Crystal	Space group	System	Method	Remark	Formation energy from the elements [eV atom⁻¹]	experiment
B20 NiSi	-	-	r2SCAN	doubtful: it includes the strain energy of another functional's geometry	-0.35	NiSi (Pnma): formation enthalpy -85.9 kJ/mol
CdSn2CuO4	P4mm	-	optB88-vdW	doubtful: it includes the strain energy of another functional's geometry	-1.04	-
ZrGe3O8	Cm	-	PW91	doubtful: it includes the strain energy of another functional's geometry	-1.88	-
ordered GaAs0.75P0.25	P-43m	-	PBE	-	-0.36	-
cubic CsGeI3	Pm-3m	-	r2SCAN+rVV10	doubtful: it includes the strain energy of another functional's geometry	-1.14	-
InB5As6	Cm	-	PBEsol	-	0.13	-
Sm2Sc2Ni7Si2	Pbam	-	PBE	-	-0.55	-
SmV10Mo2	Immm	-	PBE	-	0.17	-
RuCd2Al	Pm	-	PBEsol	-	0.09	-
Cd4CI4	I4/mmm	-	PBE	-	0.17	-
BaNb3O6	R3m	-	PBEsol	-	-2.28	-
PbBi6Te10	R-3m	-	WC	doubtful: it includes the strain energy of another functional's geometry	-0.24	formation enthalpy -333 kJ/mol (298 K)
Li6NiCl8	Fm-3m	-	PBE	-	-1.62	-
VPtS4	C2/m	-	PET-OMat-S (machine-learned potential)	doubtful: it includes the strain energy of another functional's geometry	-0.49	-
RbKO	P4/nmm	-	LDA	-	-1.27	-
tetragonal SrTiO3	I4/mcm	-	PBE	-	-3.14	SrTiO3 (Pm-3m): formation enthalpy -1672.4 kJ/mol (298 K)
Ag3Cu3Sn2	Amm2	-	PBE	-	0.06	-
Ir2CoAl	P3m1	-	PBEsol	-	-0.16	-
SrSnS3	P63mc	-	PBE	-	-0.90	-
YSc2Al3N6	C2	-	LDA	doubtful: it includes the strain energy of another functional's geometry	-1.80	-
ordered Cd0.5Hg0.5Se0.5Te0.5	R3m	-	PET-OMAD-S (machine-learned potential)	-	-0.31	-
TiPO3	-	two-dimensional (2D) nanosheet	PBEsol	-	-2.07	-
TaWS4	P-6m2	-	PBE	doubtful: it includes the strain energy of another functional's geometry	-1.00	-
WReO6	Pmma	-	r2SCAN	-	-2.02	-